Relaxed structures from a DFT study of Au on Mg's site in MgO (Fm-3m)

They can include metastable forms and reference structures, such as a clean host or a free molecule. Learned potentials proposed many of the starting structures, and made any amorphous part.

A periodic cell (AuMg79O80, charge -1), relaxed in HSE06:
160
Lattice="4.2038 8.4076 -8.4076 8.4076 8.4076 4.2038 8.4076 -8.4076 4.2038" pbc="T T T"
O 8.405 4.225 -6.279
Mg 4.208 6.304 -6.31
O 6.306 6.306 -6.306
Mg 8.403 6.307 -6.302
Mg 6.3 8.411 -6.306
O 8.406 8.409 -6.299
Mg 8.407 10.509 -6.301
O 8.402 2.102 -4.192
Mg 10.509 2.102 -4.204
Mg 4.205 4.198 -4.215
O 6.305 4.2 -4.2
Mg 8.408 4.215 -4.196
O 10.509 4.207 -4.204
O 4.205 6.278 -4.226
Mg 6.301 6.305 -4.198
O 8.407 6.311 -4.2
Mg 10.509 6.306 -4.204
O 6.304 8.409 -4.201
Mg 8.407 8.412 -4.195
O 10.509 8.404 -4.204
O 8.434 10.509 -4.22
Mg 10.509 10.509 -4.204
O 12.585 10.509 -4.187
O 10.509 12.615 -4.204
Mg 12.615 2.102 -2.171
Mg 6.316 0.006 -2.101
O 8.414 0.001 -2.101
Mg 10.518 0.004 -2.102
O 12.614 -0.021 -2.129
O 2.105 2.102 -2.097
Mg 4.204 2.102 -2.102
O 6.303 2.102 -2.107
Mg 8.412 2.102 -2.102
O 10.493 2.102 -2.128
O 14.737 2.102 -2.128
O 4.204 4.186 -2.102
Mg 6.316 4.198 -2.101
O 8.414 4.202 -2.101
Mg 10.518 4.2 -2.102
O 12.614 4.225 -2.129
Mg 14.708 4.2 -2.102
O 16.814 4.203 -2.096
O 6.327 6.278 -2.101
Mg 8.412 6.304 -2.098
O 10.513 6.301 -2.102
Mg 12.615 6.307 -2.106
O 14.713 6.306 -2.102
Mg 16.811 6.304 -2.098
O 8.435 8.386 -2.099
Mg 10.517 8.396 -2.102
O 12.612 8.409 -2.108
Mg 14.718 8.411 -2.102
O 16.812 8.386 -2.075
Mg 8.477 10.509 -2.098
O 10.522 10.509 -2.096
Mg 12.612 10.509 -2.107
O 14.689 10.509 -2.077
Mg 10.517 12.623 -2.102
O 12.612 12.61 -2.108
Mg 14.718 12.608 -2.102
Mg 16.811 10.509 -2.033
O 12.613 2.102 -0.234
Mg 6.3 -2.101 -0.005
O 8.407 -2.102 0
Mg 10.515 -2.103 0.005
O 2.102 0.004 -0.004
Mg 4.202 0.006 0.011
O 6.301 0.004 -0.001
Mg 8.407 0.004 0.005
O 10.512 0.001 0.002
Mg 12.612 0.007 0.009
Mg 2.11 2.102 -0.005
O 4.209 2.102 -0.003
Mg 6.301 2.102 -0.009
O 8.382 2.102 -0.024
Mg 10.52 2.102 0.008
Mg 14.705 2.102 0.01
Mg 4.202 4.198 0.01
O 6.301 4.2 -0.001
Mg 8.407 4.2 0.005
O 10.512 4.202 0.002
Mg 12.612 4.197 0.009
O 14.711 4.202 0.003
Mg 16.815 4.2 0.009
Mg 6.3 6.305 -0.005
O 8.407 6.306 0
Mg 10.515 6.307 0.005
O 12.612 6.334 -0.022
Mg 14.708 6.307 0.005
O 16.815 6.301 0.004
Mg 18.917 6.306 0
Mg 8.407 8.411 -0.005
O 10.514 8.411 0
Mg 12.613 8.413 -0.011
O 14.713 8.411 0.004
Mg 16.815 8.396 0.007
O 18.917 8.404 0
Mg 10.514 10.509 0.008
O 12.606 10.51 0.003
Mg 14.705 10.509 0.004
O 10.514 12.608 0
Mg 6.297 -4.208 2.102
O 8.401 -4.205 2.1
Mg 10.499 -4.209 2.1
Mg 12.611 -2.174 2.102
O 6.302 -2.107 2.102
Mg 8.403 -2.103 2.098
O 10.488 -2.13 2.101
O 12.611 -0.236 2.102
Mg 6.298 -0.011 2.102
O 8.38 -0.021 2.099
Mg 10.518 0.007 2.101
Mg 14.705 0.007 2.103
O 6.293 2.102 2.096
Mg 8.338 2.102 2.098
O 10.275 2.102 2.1
Au 12.611 2.102 2.101
O 14.947 2.102 2.103
Mg 6.298 4.215 2.102
O 8.38 4.225 2.099
Mg 10.518 4.197 2.101
Mg 14.704 4.197 2.103
O 16.842 4.225 2.105
O 12.611 4.44 2.102
O 6.302 6.311 2.102
Mg 8.403 6.307 2.098
O 10.488 6.334 2.101
O 14.735 6.334 2.103
Mg 16.819 6.307 2.106
O 18.921 6.311 2.102
Mg 12.611 6.378 2.102
O 8.401 8.409 2.1
Mg 10.499 8.413 2.1
O 12.611 8.426 2.102
O 8.413 -6.306 4.191
Mg 8.407 -4.193 4.196
O 10.51 -4.207 4.199
O 8.408 -2.097 4.2
Mg 10.514 -2.103 4.198
O 12.61 -2.13 4.225
Mg 8.408 0.004 4.195
O 10.511 0.001 4.201
Mg 12.61 0.007 4.195
O 14.71 0.001 4.202
Mg 10.517 2.102 4.193
Mg 14.703 2.102 4.195
O 16.841 2.102 4.228
Mg 8.408 4.2 4.195
O 10.511 4.202 4.201
Mg 12.61 4.197 4.195
O 14.71 4.202 4.202
Mg 16.815 4.2 4.199
O 8.408 6.301 4.2
Mg 10.514 6.307 4.198
O 12.61 6.334 4.225
Mg 8.407 8.396 4.196
O 12.61 2.102 4.437
Mg 14.704 0.004 6.305
O 14.73 2.102 6.332
Mg 16.811 2.102 6.305

A periodic cell (AuMg79O80, net moment 1 μB), relaxed in HSE06:
160
Lattice="4.2038 8.4076 -8.4076 8.4076 8.4076 4.2038 8.4076 -8.4076 4.2038" pbc="T T T"
O 8.405 4.229 -6.265
Mg 4.206 6.301 -6.315
O 6.306 6.306 -6.306
Mg 8.406 6.311 -6.297
Mg 6.306 8.407 -6.321
O 8.399 2.102 -4.183
Mg 10.509 2.102 -4.204
O 2.102 4.204 -4.203
Mg 4.202 4.204 -4.205
O 6.301 4.209 -4.193
Mg 8.405 4.22 -4.19
O 10.51 4.213 -4.204
O 4.204 6.305 -4.211
Mg 6.301 6.31 -4.203
O 8.405 6.319 -4.195
Mg 10.51 6.313 -4.204
O 6.298 8.417 -4.204
Mg 8.407 8.414 -4.204
O 10.509 8.411 -4.204
O 8.411 10.509 -4.21
Mg 10.51 10.509 -4.204
O 12.609 10.509 -4.198
O 10.509 12.608 -4.204
Mg 12.617 2.102 -2.197
Mg 6.308 -0.001 -2.1
O 8.408 -0.005 -2.099
Mg 10.513 -0.002 -2.115
O 12.614 -0.025 -2.142
O 2.104 2.102 -2.103
Mg 4.204 2.102 -2.102
O 6.304 2.102 -2.101
Mg 8.405 2.102 -2.106
O 10.489 2.102 -2.138
O 14.74 2.102 -2.142
O 4.204 4.202 -2.102
Mg 6.308 4.205 -2.1
O 8.408 4.209 -2.099
Mg 10.513 4.206 -2.115
O 12.614 4.229 -2.142
Mg 14.714 4.204 -2.117
O 6.308 6.304 -2.099
Mg 8.411 6.307 -2.099
O 10.509 6.308 -2.102
Mg 12.613 6.31 -2.111
O 14.713 6.306 -2.102
Mg 16.813 6.301 -2.093
Mg 6.32 8.395 -2.1
O 8.413 8.407 -2.099
Mg 10.512 8.404 -2.101
O 12.611 8.407 -2.102
Mg 14.713 8.407 -2.086
O 16.813 8.383 -2.062
Mg 8.441 10.51 -2.099
O 10.513 10.509 -2.098
Mg 12.608 10.509 -2.094
O 14.687 10.509 -2.061
Mg 10.512 12.615 -2.101
O 12.611 12.612 -2.102
Mg 14.713 12.612 -2.086
Mg 16.81 10.509 -2.007
O 12.613 2.102 -0.264
Mg 6.302 -2.103 0.003
O 8.407 -2.102 0
Mg 10.513 -2.101 -0.003
O 2.106 -0.005 -0.011
Mg 4.205 0 0.002
O 6.305 0 -0.001
Mg 8.408 0.003 -0.003
O 10.517 0.007 -0.002
Mg 12.612 0.014 -0.046
Mg 2.115 2.102 -0.014
O 4.212 2.102 -0.008
Mg 6.305 2.102 -0.007
O 8.405 2.102 -0.009
Mg 10.525 2.102 -0.046
Mg 14.7 2.102 -0.045
Mg 4.205 4.204 0.002
O 6.305 4.204 -0.001
Mg 8.408 4.201 -0.003
O 10.517 4.197 -0.002
Mg 12.612 4.19 -0.046
O 14.706 4.195 0
Mg 16.814 4.198 0
Mg 6.302 6.306 0.003
O 8.408 6.306 0
Mg 10.513 6.305 -0.003
O 12.611 6.307 -0.007
Mg 14.708 6.302 0.001
O 16.812 6.292 0.009
Mg 18.917 6.299 0
Mg 8.407 8.41 0.003
O 10.51 8.407 0.001
Mg 12.61 8.407 -0.002
O 14.709 8.403 0.011
Mg 16.813 8.392 0.014
O 18.917 8.398 0
Mg 10.511 10.509 0.007
O 12.604 10.509 0.008
Mg 14.7 10.509 0.015
Mg 6.302 -4.202 2.115
O 8.407 -4.199 2.1
Mg 10.507 -4.203 2.099
O 6.306 -2.1 2.102
Mg 8.404 -2.1 2.099
O 10.507 -2.104 2.099
Mg 12.611 -2.134 2.102
O 12.612 -0.089 2.102
O 4.204 0 2.102
Mg 6.302 -0.003 2.101
O 8.402 -0.001 2.098
Mg 10.495 -0.013 2.1
Mg 4.208 2.102 2.094
O 6.303 2.102 2.098
Mg 8.374 2.102 2.099
O 10.418 2.102 2.1
Au 12.612 2.102 2.102
O 14.805 2.102 2.104
O 4.204 4.204 2.102
Mg 6.303 4.207 2.101
O 8.402 4.204 2.099
Mg 10.495 4.217 2.1
Mg 14.728 4.217 2.103
O 16.82 4.204 2.105
O 12.612 4.292 2.102
O 6.306 6.304 2.102
Mg 8.405 6.304 2.099
O 10.507 6.307 2.099
Mg 12.611 6.337 2.102
O 14.716 6.307 2.105
Mg 16.818 6.304 2.105
O 18.917 6.304 2.102
O 8.407 8.402 2.099
Mg 10.507 8.407 2.099
O 12.611 8.409 2.102
O 8.416 -6.306 4.183
Mg 8.41 -4.188 4.19
O 10.514 -4.199 4.193
O 8.411 -2.089 4.195
Mg 10.514 -2.098 4.203
O 12.612 -2.103 4.211
Mg 8.408 0.006 4.204
O 10.517 0.009 4.204
Mg 12.611 0.014 4.25
O 14.706 0.007 4.206
Mg 10.522 2.102 4.249
Mg 14.699 2.102 4.25
O 16.818 2.102 4.213
Mg 8.408 4.198 4.204
O 10.517 4.195 4.204
Mg 12.611 4.19 4.25
O 14.706 4.197 4.206
Mg 16.815 4.201 4.207
O 8.411 6.292 4.195
Mg 10.515 6.302 4.203
O 12.612 6.307 4.21
Mg 8.41 8.392 4.19
O 12.61 2.102 4.467
Mg 14.71 -0.002 6.319
O 14.733 2.102 6.343
Mg 16.817 2.102 6.31

A periodic cell (AuMg79O80, charge +2, net moment 1 μB), relaxed in HSE06:
160
Lattice="4.2038 8.4076 -8.4076 8.4076 8.4076 4.2038 8.4076 -8.4076 4.2038" pbc="T T T"
Mg 4.204 6.231 -6.28
O 6.289 6.315 -6.323
Mg 6.35 8.408 -6.261
O 8.42 2.088 -4.203
Mg 10.483 2.176 -4.204
O 2.102 4.204 -4.204
Mg 4.202 4.191 -4.195
O 6.303 4.203 -4.205
Mg 8.399 4.217 -4.205
O 10.507 4.226 -4.205
O 4.205 6.32 -4.216
Mg 6.305 6.299 -4.2
O 8.397 6.313 -4.212
Mg 10.502 6.321 -4.207
O 6.284 8.408 -4.216
Mg 8.411 8.408 -4.203
O 10.502 8.408 -4.21
O 8.397 10.502 -4.212
Mg 10.502 10.494 -4.207
O 10.507 12.589 -4.205
O 12.611 0 -2.187
Mg 6.306 0 -2.102
O 8.42 0 -2.124
Mg 10.465 0 -2.057
O 2.085 2.093 -2.085
Mg 4.207 2.108 -2.101
O 6.306 2.1 -2.102
Mg 8.404 2.108 -2.103
O 10.527 2.093 -2.119
O 14.696 2.093 -2.119
Mg 12.611 2.176 -2.076
O 4.202 4.205 -2.099
Mg 6.306 4.204 -2.102
O 8.409 4.205 -2.105
Mg 10.505 4.224 -2.099
O 12.61 4.226 -2.1
Mg 14.717 4.224 -2.097
O 6.306 6.308 -2.102
Mg 8.405 6.302 -2.111
O 10.502 6.314 -2.1
Mg 12.608 6.321 -2.094
O 14.715 6.314 -2.095
Mg 16.812 6.301 -2.101
Mg 6.306 8.408 -2.102
O 8.401 8.408 -2.116
Mg 10.511 8.408 -2.111
O 12.605 8.408 -2.095
Mg 14.704 8.408 -2.104
O 16.827 8.408 -2.08
Mg 8.405 10.513 -2.111
O 10.502 10.501 -2.1
Mg 12.608 10.494 -2.094
O 14.715 10.501 -2.095
Mg 16.812 10.514 -2.101
Mg 10.505 12.591 -2.099
O 12.61 12.589 -2.099
Mg 14.717 12.591 -2.097
Mg 8.408 8.408 -0.076
Mg 6.315 -2.106 -0.003
O 8.416 -2.095 -0.011
Mg 10.51 -2.106 0.003
Au 0 0 0
O 2.017 0 0
Mg 4.28 0 0
O 6.319 0 -0.006
Mg 8.406 0 0.003
O 10.532 0 -0.012
O 4.191 2.088 -0.001
Mg 6.315 2.106 -0.003
O 8.416 2.095 -0.011
Mg 10.51 2.106 0.003
O 12.612 2.088 -0.012
Mg 14.712 2.108 0.004
Mg 2.128 2.176 0
Mg 4.213 4.217 0.001
O 6.308 4.203 0.002
Mg 8.409 4.191 -0.009
O 10.509 4.204 0
Mg 12.61 4.217 0.009
O 14.711 4.205 -0.002
Mg 16.806 4.191 -0.001
Mg 18.891 6.231 0
Mg 6.307 6.299 -0.004
O 8.407 6.32 0.012
Mg 10.509 6.301 -0.004
O 12.603 6.313 0.01
Mg 14.704 6.302 0.003
O 16.828 6.32 0.001
O 10.487 8.408 0.012
Mg 12.613 8.408 -0.003
O 14.7 8.408 0.006
Mg 16.739 8.408 0
O 19.002 8.408 0
Mg 10.509 10.514 -0.003
O 12.603 10.502 0.011
Mg 14.704 10.513 0.003
Mg 12.611 0 0.076
O 4.204 -4.204 2.102
Mg 6.302 -4.183 2.097
O 8.409 -4.182 2.099
Mg 10.514 -4.183 2.099
Mg 4.207 -2.106 2.101
O 6.303 -2.094 2.095
Mg 8.411 -2.086 2.094
O 10.517 -2.094 2.1
Mg 12.614 -2.106 2.111
O 4.192 0 2.08
Mg 6.315 0 2.104
O 8.414 0 2.095
Mg 10.508 0 2.111
O 12.618 0 2.116
Mg 4.207 2.106 2.101
O 6.303 2.094 2.095
Mg 8.411 2.086 2.094
O 10.517 2.094 2.1
Mg 12.614 2.106 2.111
O 14.713 2.1 2.102
O 4.204 4.204 2.102
Mg 6.302 4.183 2.097
O 8.409 4.182 2.099
Mg 10.514 4.183 2.098
O 12.61 4.203 2.105
Mg 14.713 4.204 2.102
O 16.817 4.203 2.099
Mg 8.408 6.231 2.076
O 6.323 6.314 2.119
O 10.492 6.315 2.119
Mg 12.615 6.299 2.103
O 14.713 6.308 2.102
Mg 16.812 6.299 2.101
O 18.934 6.315 2.085
Mg 10.554 8.408 2.057
O 12.599 8.408 2.124
O 8.408 8.408 2.187
O 8.408 -6.196 4.204
O 10.512 -4.182 4.205
Mg 8.408 -4.116 4.204
O 8.408 -2.081 4.204
Mg 10.517 -2.086 4.207
O 12.622 -2.095 4.212
Mg 8.408 0 4.204
O 10.517 0 4.21
Mg 12.608 0 4.203
O 14.735 0 4.216
O 8.408 2.081 4.204
Mg 10.517 2.086 4.207
O 12.622 2.095 4.213
Mg 14.714 2.108 4.2
O 16.814 2.088 4.216
Mg 8.408 4.116 4.204
O 10.512 4.182 4.205
Mg 12.62 4.191 4.205
O 14.716 4.205 4.205
Mg 16.816 4.217 4.195
O 8.408 6.196 4.204
Mg 10.536 6.231 4.204
O 12.599 6.32 4.203
Mg 14.669 0 6.261
O 14.73 2.093 6.323
Mg 16.815 2.176 6.28

A periodic cell (AuMg79O80, charge +3), relaxed in HSE06:
160
Lattice="4.2038 8.4076 -8.4076 8.4076 8.4076 4.2038 8.4076 -8.4076 4.2038" pbc="T T T"
O 6.285 6.324 -6.327
Mg 4.204 6.241 -6.244
Mg 6.367 8.408 -6.246
O 8.414 2.082 -4.206
Mg 10.447 2.167 -4.206
O 2.102 4.204 -4.205
Mg 4.202 4.192 -4.191
O 6.299 4.206 -4.209
Mg 8.395 4.216 -4.207
O 10.531 4.199 -4.207
O 4.203 6.325 -4.21
Mg 6.309 6.299 -4.195
O 8.402 6.308 -4.216
Mg 10.504 6.321 -4.209
O 6.281 8.408 -4.216
Mg 8.418 8.408 -4.203
O 10.505 8.408 -4.213
O 8.402 10.508 -4.216
Mg 10.504 10.494 -4.208
O 10.531 12.616 -4.207
O 12.612 0 -2.214
Mg 6.306 0 -2.103
O 8.419 0 -2.128
O 2.082 2.084 -2.082
Mg 4.214 2.108 -2.105
O 6.306 2.1 -2.103
Mg 8.398 2.108 -2.1
O 10.531 2.084 -2.124
O 14.693 2.084 -2.124
O 4.2 4.202 -2.095
Mg 6.306 4.204 -2.103
O 8.412 4.202 -2.11
Mg 10.504 4.217 -2.1
O 12.609 4.199 -2.123
Mg 14.716 4.217 -2.097
O 6.306 6.308 -2.103
Mg 8.407 6.299 -2.119
O 10.506 6.307 -2.106
Mg 12.608 6.322 -2.097
O 14.71 6.307 -2.099
Mg 16.803 6.3 -2.106
Mg 6.306 8.408 -2.103
O 8.404 8.408 -2.128
Mg 10.516 8.408 -2.12
O 12.603 8.408 -2.097
Mg 14.697 8.408 -2.109
O 16.824 8.408 -2.077
Mg 8.408 10.517 -2.119
O 10.506 10.508 -2.106
Mg 12.608 10.494 -2.097
O 14.71 10.508 -2.099
Mg 16.803 10.515 -2.106
Mg 10.504 12.598 -2.1
O 12.609 12.616 -2.123
Mg 14.716 12.598 -2.097
Mg 10.449 0 -2.042
Mg 12.611 2.166 -2.04
Mg 8.41 8.408 -0.11
Mg 6.322 -2.109 -0.002
O 8.419 -2.1 -0.007
Mg 10.506 -2.107 0.011
Au 0 0 -0.001
O 1.991 0 0
Mg 4.314 0 0.001
O 6.331 0 -0.005
Mg 8.406 0 0.009
O 10.536 0 -0.009
O 4.199 2.082 0
Mg 6.322 2.109 -0.002
O 8.419 2.1 -0.007
Mg 10.506 2.107 0.011
O 12.611 2.082 -0.006
Mg 14.716 2.108 0.009
Mg 2.165 2.166 0
Mg 4.218 4.216 0.002
O 6.314 4.206 0.003
Mg 8.411 4.192 -0.014
O 10.51 4.204 -0.001
Mg 12.609 4.216 0.012
O 14.706 4.202 -0.005
Mg 16.802 4.192 -0.004
Mg 18.855 6.241 -0.002
Mg 6.304 6.299 -0.011
O 8.409 6.325 0.004
Mg 10.514 6.3 -0.013
O 12.601 6.308 0.005
Mg 14.698 6.299 0
O 16.821 6.325 -0.002
O 10.484 8.408 0.007
Mg 12.614 8.408 -0.011
O 14.689 8.408 0.003
Mg 16.706 8.408 -0.003
O 19.029 8.408 -0.001
Mg 10.514 10.515 -0.013
O 12.601 10.508 0.005
Mg 14.698 10.517 0
Mg 12.61 0 0.108
Mg 8.409 6.241 2.038
Mg 10.571 8.408 2.04
O 4.204 -4.204 2.101
Mg 6.304 -4.19 2.095
O 8.411 -4.209 2.122
Mg 10.516 -4.19 2.098
Mg 4.217 -2.107 2.104
O 6.31 -2.101 2.097
Mg 8.412 -2.086 2.095
O 10.514 -2.101 2.104
Mg 12.612 -2.109 2.117
O 4.196 0 2.075
Mg 6.323 0 2.107
O 8.417 0 2.095
Mg 10.504 0 2.118
O 12.616 0 2.126
Mg 4.217 2.107 2.104
O 6.31 2.101 2.097
Mg 8.412 2.086 2.095
O 10.514 2.101 2.104
Mg 12.612 2.109 2.117
O 14.714 2.1 2.101
O 4.204 4.204 2.101
Mg 6.304 4.19 2.095
O 8.411 4.209 2.121
Mg 10.516 4.19 2.098
O 12.608 4.206 2.108
Mg 14.714 4.204 2.101
O 16.82 4.206 2.093
O 6.327 6.324 2.122
O 10.489 6.324 2.122
Mg 12.622 6.299 2.098
O 14.714 6.308 2.101
Mg 16.806 6.299 2.103
O 18.938 6.324 2.08
O 12.601 8.408 2.126
O 8.408 8.408 2.212
O 8.408 -6.417 4.203
O 10.489 -4.209 4.205
Mg 8.408 -4.091 4.203
O 8.408 -2.08 4.203
Mg 10.516 -2.086 4.206
O 12.618 -2.1 4.214
Mg 8.408 0 4.203
O 10.515 0 4.211
Mg 12.602 0 4.201
O 14.739 0 4.214
O 8.408 2.08 4.203
Mg 10.516 2.086 4.206
O 12.618 2.1 4.214
Mg 14.711 2.108 4.193
O 16.817 2.082 4.208
Mg 8.408 4.091 4.203
O 10.489 4.209 4.205
Mg 12.625 4.192 4.205
O 14.721 4.202 4.207
Mg 16.818 4.216 4.189
Mg 10.573 6.241 4.204
O 12.606 6.325 4.204
O 8.408 6.416 4.203
Mg 14.653 0 6.244
Mg 16.816 2.167 6.242
O 14.735 2.084 6.325

A periodic cell (AuMg79O80, charge +1, net moment 2 μB), relaxed in HSE06:
160
Lattice="4.2038 8.4076 -8.4076 8.4076 8.4076 4.2038 8.4076 -8.4076 4.2038" pbc="T T T"
Mg 4.204 6.272 -6.273
O 6.297 6.314 -6.316
Mg 6.339 8.408 -6.273
O 8.402 2.102 -4.206
Mg 10.477 2.136 -4.205
O 2.102 4.204 -4.205
Mg 4.203 4.198 -4.197
O 6.303 4.206 -4.206
Mg 8.401 4.21 -4.206
O 10.51 4.21 -4.206
O 4.203 6.305 -4.199
Mg 6.306 6.303 -4.198
O 8.404 6.307 -4.208
Mg 10.506 6.312 -4.206
O 6.304 8.408 -4.2
Mg 8.413 8.408 -4.2
O 10.509 8.408 -4.205
O 8.404 10.508 -4.208
Mg 10.506 10.503 -4.206
O 10.51 12.605 -4.206
Mg 6.306 0 -2.103
O 8.404 0 -2.105
Mg 10.477 0 -2.07
O 2.093 2.094 -2.093
Mg 4.211 2.104 -2.103
O 6.306 2.102 -2.103
Mg 8.402 2.104 -2.103
O 10.519 2.094 -2.112
Mg 12.611 2.136 -2.069
O 14.704 2.094 -2.112
O 4.203 4.201 -2.1
Mg 6.306 4.204 -2.103
O 8.41 4.201 -2.106
Mg 10.508 4.211 -2.102
O 12.611 4.21 -2.103
Mg 14.715 4.211 -2.101
O 6.306 6.305 -2.103
Mg 8.408 6.301 -2.109
O 10.509 6.307 -2.105
Mg 12.611 6.312 -2.099
O 14.712 6.307 -2.102
Mg 6.306 8.408 -2.103
O 8.408 8.408 -2.111
Mg 10.515 8.408 -2.109
O 12.611 8.408 -2.102
Mg 14.708 8.408 -2.108
O 16.811 8.408 -2.103
Mg 8.408 10.514 -2.109
O 10.509 10.508 -2.105
Mg 12.611 10.503 -2.099
O 14.712 10.508 -2.102
Mg 10.508 12.604 -2.102
O 12.611 12.605 -2.102
Mg 14.715 12.604 -2.101
O 12.611 0 -2.035
Mg 8.41 8.408 -0.053
Mg 6.313 -2.107 -0.001
O 8.412 -2.101 -0.005
Mg 10.508 -2.104 0.006
Au 0.001 0 -0.001
O 2.17 0 0
Mg 4.256 0 0.001
O 6.314 0 -0.001
Mg 8.404 0 0.004
O 10.51 0 0.004
Mg 2.136 2.136 0
O 4.21 2.102 0
Mg 6.313 2.107 -0.001
O 8.412 2.101 -0.005
Mg 10.508 2.104 0.006
O 12.611 2.102 0.005
Mg 14.714 2.104 0.005
Mg 4.212 4.21 0
O 6.309 4.206 0.001
Mg 8.409 4.197 -0.008
O 10.51 4.204 -0.001
Mg 12.611 4.21 0.006
O 14.711 4.201 -0.003
Mg 16.808 4.198 -0.002
Mg 6.306 6.303 -0.007
O 8.409 6.305 -0.007
Mg 10.512 6.304 -0.008
O 12.608 6.307 0.003
Mg 14.707 6.301 -0.001
O 16.81 6.305 -0.002
Mg 18.884 6.272 -0.002
O 10.51 8.408 -0.006
Mg 12.617 8.408 -0.006
O 14.706 8.408 -0.001
Mg 16.764 8.408 -0.003
O 18.85 8.408 -0.002
Mg 10.512 10.512 -0.008
O 12.608 10.508 0.003
Mg 14.707 10.514 -0.001
Mg 12.61 0 0.051
O 8.409 8.408 2.033
O 4.204 -4.204 2.101
Mg 6.305 -4.197 2.099
O 8.409 -4.198 2.101
Mg 10.512 -4.196 2.1
Mg 4.211 -2.104 2.103
O 6.308 -2.101 2.1
Mg 8.409 -2.095 2.097
O 10.511 -2.101 2.103
Mg 12.612 -2.107 2.107
O 4.209 0 2.101
Mg 6.312 0 2.106
O 8.409 0 2.1
Mg 10.505 0 2.107
O 12.612 0 2.108
Mg 4.211 2.104 2.103
O 6.308 2.101 2.1
Mg 8.409 2.095 2.097
O 10.511 2.101 2.103
Mg 12.612 2.107 2.107
O 14.714 2.102 2.101
O 4.204 4.204 2.101
Mg 6.305 4.197 2.099
O 8.409 4.198 2.1
Mg 10.512 4.197 2.1
O 12.61 4.206 2.104
Mg 14.714 4.204 2.101
O 16.817 4.206 2.098
O 6.316 6.314 2.11
Mg 8.409 6.271 2.067
O 10.501 6.314 2.11
Mg 12.618 6.303 2.101
O 14.714 6.305 2.101
Mg 16.809 6.303 2.101
O 18.926 6.314 2.092
Mg 10.544 8.408 2.068
O 12.616 8.408 2.103
O 8.408 -6.237 4.203
Mg 8.408 -4.15 4.203
O 10.51 -4.198 4.204
O 8.408 -2.093 4.203
Mg 10.514 -2.095 4.204
O 12.616 -2.101 4.206
Mg 8.408 0 4.203
O 10.511 0 4.203
Mg 12.607 0 4.198
O 14.716 0 4.198
O 8.408 2.093 4.203
Mg 10.514 2.095 4.204
O 12.616 2.101 4.206
Mg 14.714 2.104 4.196
O 16.817 2.102 4.197
Mg 8.408 4.15 4.203
O 10.51 4.198 4.204
Mg 12.619 4.197 4.204
O 14.717 4.201 4.204
Mg 16.817 4.21 4.196
O 8.408 6.237 4.203
Mg 10.543 6.272 4.203
O 12.618 6.305 4.204
Mg 12.605 -2.104 6.303
Mg 14.681 0 6.271
Mg 12.605 2.104 6.303
O 14.723 2.094 6.314
Mg 16.816 2.136 6.271
